| Compound | Space group | System | Theory | Result |
|---|---|---|---|---|
| alpha-Rb2Te | Pnma | (010) surface, 11.0 Å film | HSE06 | calculated minimum direct band gap 2.207 eV |
| TaRhSi | Pnma | - | HSE06 | density of states within about 0.4 eV of the Fermi energy 0.197 states/eV per atom |
| Zr2S3 | R-3 | scandium replacing zirconium (site 2 of 3), sublattice concentration 1/16 | GGA-PBEsol | substitution energy -0.58 eV |
| TlCdBr3 | Pnma | - | r²SCAN | ΔE_f -1.16 eV per atom |